DFT results

compound	symmetry	functional	remark	result
HfPt3S6Se2	P3m1	r2SCAN+D3(BJ)	-	hole mass (harmonic mean over directions) 1.347 m_e
rhombohedral ordered CdS0.4Se0.2Te0.4	R3m, No. 160	r2SCAN meta-GGA	-	hole mass (harmonic mean over directions) 0.264 m_e
orthorhombic YGa2AlN4	Pmm2, No. 25	DFT (PBEsol)	-	hole mass (harmonic mean over directions) 1.922 m_e; shear modulus (Hill average) 59.22 GPa; Young's modulus (Hill average) 157.8 GPa; Poisson's ratio (Hill average) 0.332; longitudinal speed of sound in a polycrystal 6.749 km/s
Ca2ScAuO6	Fm-3m	vdW-DF3-opt1	doubtful	hole mass (harmonic mean over directions) 2.090 m_e
cubic RbYRuH6	F-43m, No. 216	N12	doubtful	hole mass (harmonic mean over directions) 5.734 m_e
tetragonal RbK4AgO2Te	P4/mmm, No. 123	r2SCAN meta-GGA	doubtful	hole mass (harmonic mean over directions) 2.182 m_e
triclinic SrCu2GeS3Se	P1, No. 1	r2SCAN meta-GGA	-	hole mass (harmonic mean over directions) 1.038 m_e; shear modulus (Hill average) 20.12 GPa; Young's modulus (Hill average) 52.31 GPa; highest zone-centre vibration of the computed cell 395.7 cm⁻¹; Poisson's ratio (Hill average) 0.300; longitudinal speed of sound in a polycrystal 4.009 km/s
cubic potassium hexafluoroplatinate(IV)	Fm-3m, No. 225	TASK	doubtful	hole mass (harmonic mean over directions) 4.532 m_e
NaInSiF6	P312	r2SCAN meta-GGA	-	hole mass (harmonic mean over directions) 1.639 m_e
monoclinic CaSF	C2/m, No. 12	SOGGA	doubtful	hole mass (harmonic mean over directions) 1.043 m_e
tetragonal Rb2TiBr2Cl4	I4/mmm, No. 139	r2SCAN meta-GGA	doubtful	hole mass (harmonic mean over directions) 1.373 m_e
CaGa2Se4	I422	DFT-LDA	-	hole mass (harmonic mean over directions) 0.552 m_e